r2SCAN meta-GGA gives a complex of a S-on-As substitution and a Cu-on-Ga substitution (SAs–CuGa) in zinc-blende gallium arsenide (lowest-energy structure taken separately for each charge) a transition level above valence band (0/-1) of 0.17 eV, a pressure coefficient of the transition level's height above the valence band (0/-1) of -4 meV/GPa and a pressure coefficient of the transition level's depth below the conduction band (0/-1) of 114 meV/GPa.